α-cristobalite SiO2(101) with 4.9 OCH3 per nm², (dimethylamino)trimethylsilane adsorbed, 1.63 nm² cell / rev-vdW-DF2//r2SCAN+rVV10 (remark: not checked against measurements; a lower, reacted state exists) / adsorption energy of the intact molecule, negative when bound -0.38 eV
amorphous HfO$_2$ with 6.7 OH/nm², tetrakis(ethylmethylamido)hafnium adsorbed on a full inhibitor layer of acetylacetone (enol) (bound by Hacac + OH* → C5H7O2* + H2O; 3.3 per nm²), less one molecule per cell,, 1.19 nm² of surface per supercell / HSE06-D3(BJ)//r2SCAN+rVV10 (remark: not checked against measurements; crowded by its periodic images; one patch of a glass that a learned potential made) / adsorption energy of the intact molecule, negative when bound -1.03 eV
amorphous Ta$_2$O$_5$ with 4.7 OH/nm², H2 adsorbed on a full inhibitor layer of trimethoxy(propyl)silane (bound by Si(nPr)(OMe)3 + H* → SiC5H13O2* + CH4O; 1.6 per nm²), 1.27 nm² of surface per supercell / HSE06-D3(BJ)//r2SCAN+rVV10 (remark: r2SCAN+rVV10 missed its lab check on layers' densities and losses; one patch of a glass that a learned potential made; the slab has a lower form) / adsorption energy of the intact molecule, negative when bound -0.10 eV
bare Co(0001), bis(cyclopentadienyl)cobalt adsorbed on a full inhibitor layer of aniline (bound by aniline → C6H6N* + ½ H2; 2.0 per nm²), less one molecule per cell,, 1.47 nm² cell / rev-vdW-DF2//r2SCAN+rVV10 (remark: not checked against measurements) / adsorption energy of the intact molecule, negative when bound -1.03 eV
amorphous TiO$_2$ with 4.1 OH/nm², tetrakis(dimethylamido)molybdenum adsorbed, 1.46 nm² of surface per supercell / HSE06-D3(BJ)//r2SCAN+rVV10 (remark: not checked against measurements; an electron probably moves on adsorption; one patch of a glass that a learned potential made) / adsorption energy of the intact molecule, negative when bound -2.51 eV
W (110), bare, HfCl4 adsorbed on a full inhibitor layer of isopropanol (bound by iPrOH → C3H7O* + ½ H2; 4.0 per nm²), 1.48 nm² of surface per supercell / rev-vdW-DF2//r2SCAN+rVV10 (remark: not checked against measurements; it binds more strongly between the inhibitors) / adsorption energy of the intact molecule, negative when bound -0.33 eV
amorphous Al$_2$O$_3$ with 7.2 OH/nm², 1,3-diisopropylimidazol-2-ylidene adsorbed, 2.22 nm² of surface per supercell / ωB97M-V//r2SCAN+rVV10 (remark: not checked against measurements; one patch of a glass that a learned potential made; the slab has a lower form) / adsorption energy of the intact molecule, negative when bound -2.15 eV
Cu (111), bare, HfCl4 adsorbed on a full inhibitor layer of ethanol (bound by EtOH → C2H5O* + ½ H2; 4.7 per nm²), 1.48 nm² of surface per supercell / rev-vdW-DF2//r2SCAN+rVV10 (remark: not checked against measurements) / adsorption energy of the intact molecule, negative when bound -0.31 eV
Ru (0001), bare, dicarbonyl(cyclopentadienyl)(ethyl)ruthenium adsorbed on a full inhibitor layer of bis(dimethylamino)dimethylsilane (bound by SiMe2(NMe2)2 → SiC6H17N2* + ½ H2; 1.9 per nm²), less one molecule per cell,, 1.57 nm² of surface per supercell / r2SCAN+rVV10 (remark: not checked against measurements) / adsorption energy of the intact molecule, negative when bound -2.52 eV
pristine (100) surface of TiN, bis(ethylcyclopentadienyl)ruthenium adsorbed on a full inhibitor layer of trimethoxy(phenyl)silane (bound by SiPh(OMe)3 → SiC8H11O2* + CH3O*; 1.1 per nm²), 1.78 nm² of surface per supercell / rev-vdW-DF2//r2SCAN+rVV10 (remark: not checked against measurements) / adsorption energy of the intact molecule, negative when bound -0.82 eV
amorphous Si$_3$N$_4$ surface with 4.3 NH$_2$ and 4.3 NH groups per nm² after WF$_6$ reacts with N-H* to form N-WF$_5$* and release HF, H2 adsorbed, 1.16 nm² of surface per supercell / r2SCAN+rVV10 (remark: not checked against measurements; one patch of a glass that a learned potential made; the precursor's own reaction is doubtful; the slab has a lower form) / adsorption energy of the intact molecule, negative when bound -0.09 eV
Mo (110), bare, MoO2Cl2 adsorbed on a full inhibitor layer of phenol (bound by phenol → C6H5O* + ½ H2; 2.6 per nm²), less one molecule per cell,, 1.54 nm² of surface per supercell / rev-vdW-DF2//r2SCAN+rVV10 (remark: not checked against measurements) / adsorption energy of the intact molecule, negative when bound -4.65 eV
Cu native-oxide surrogate, Cu$_2$O(100) with 5.6 bridging OH per square nanometer, tetrakis(dimethylamido)zirconium adsorbed, 1.43 nm² of surface per supercell / rev-vdW-DF2//r2SCAN+rVV10 (remark: not checked against measurements; includes a rearrangement of the surface) / adsorption energy of the intact molecule, negative when bound -1.17 eV
Si(100)-(2×1), with one H on each dimer atom, Si3H8 adsorbed, 1.18 nm² cell / rev-vdW-DF2//r2SCAN+rVV10 (remark: not checked against measurements) / adsorption energy of the intact molecule, negative when bound -0.45 eV